Calculated properties

Calculations on VCr$_2$O$_6$ (001) (P4$_2$/mnm) (12.8 Å thick film) with rSCAN yield a maximum local spin moment of 2.435 Bohr magnetons.
With PBEsol, we obtain for MgMnO2 (C2/m) a maximum local spin moment of 4.358 Bohr magnetons.
Experimentally, GeNi2O4 (Fd-3m) has an ordered moment of 2.2 μB (cubic, for Ni, 4.2 K). Calculations on spinel GeNi$_2$O$_4$ with PBE yield a maximum local spin moment of 1.564 Bohr magnetons.
Calculations on a $\mathrm{Nb_{Sn}}$ center in ilmenite-type MnSnO$_3$ (R$\bar{3}$) (1 of 8 replaced) with r2SCAN yield a maximum local spin moment of 4.172 Bohr magnetons.
Calculations on VCo$_3$N (P4/mmm) with HSE06 yield a maximum local spin moment of 2.160 Bohr magnetons.
Calculations on Ga substituting for Pb in Rb2PbCl6 (Fm-3m) (1 in 4) with PBEsol (remark: doubtful: the cell's symmetry or starting geometry may have kept it from a lower structure) yield a maximum local spin moment of 0.029 Bohr magnetons.
Calculations on CrFeO$_3$ (R$\bar{3}$) with PBE yield a maximum local spin moment of 3.763 Bohr magnetons.
Calculations on MoCoSi (F$\bar{4}$3m) with PBEsol yield a maximum local spin moment of 0.267 Bohr magnetons.
Calculations on Mn$_2$PAsS$_6$ (Cm) with PBE+D2 yield a maximum local spin moment of 3.490 Bohr magnetons.
Calculations on a 2D form of Cr$_2$Br$_5$Cl with PBE yield a maximum local spin moment of 2.730 Bohr magnetons.
Calculations on a $\mathrm{Al_{Sn}}$ center in SnSi$_3$C$_4$ (P$\bar{4}$3m) (1 of 8 replaced) with LDA yield a maximum local spin moment of 0.035 Bohr magnetons.
With r2SCAN+rVV10, we obtain for a 2D form of Ti$_2$Cl$_3$Br$_3$ (R3) (2 layers thick) a maximum local spin moment of 0.892 Bohr magnetons.
With PBE, we obtain for a $\mathrm{N_{O}}$ center in rutile GeO$_2$ (1 of 16 replaced) (remark: doubtful) a maximum local spin moment of 0.625 Bohr magnetons.
Calculations on VNbO$_4$ (Imm2) with PBEsol yield a maximum local spin moment of 1.588 Bohr magnetons.
With PBE, we obtain for a $\mathrm{Hg_{Ga}}$ center in InGaZnO$_4$ (R3m) (1 of 4 replaced) a maximum local spin moment of 0.231 Bohr magnetons.
Experimentally, KMnF3 (Pm-3m) has an ordered moment of 5 μB (perovskite, for Mn). With PBE, we obtain for cubic perovskite KMnF$_3$ a maximum local spin moment of 4.474 Bohr magnetons.